We ran RPBE on monoclinic SnPb4Se5 (C2/m) and found that its calculated gap between filled and empty levels is 0.109 eV.
We ran PBEsol on the (11-20) face of AlB2-type magnesium diboride (6.2 Å thick film) and found that its work function is 4.37 eV.
We ran RPBE on rhombohedral Al2ScGaO6 (R3) and found that its mean electron effective mass is 0.47 m_e.
Experiment gives ZnSe (phase not stated) an ionisation energy of 6.82 eV (photothreshold). We ran LDA on the (11-20) face of hexagonal zinc(II) selenide (6.1 Å thick film) and found that its ionization energy is 5.95 eV.